First-principles data

[r2SCAN] tetragonal Pt9TaTi2 (P4/mmm): magnetic moment = 0.00 μ_B/atom
[r2SCAN] Ti4MoBi2 (I4/mcm): magnetic moment = 0.00 μ_B/atom
[r2SCAN+rVV10] orthorhombic C6H6AgClO4 (Cmcm): magnetic moment = 0.00 μ_B/atom
[r2SCAN+U] hexagonal Mn3SbO8 (P6_3mc): magnetic moment = 0.83 μ_B/atom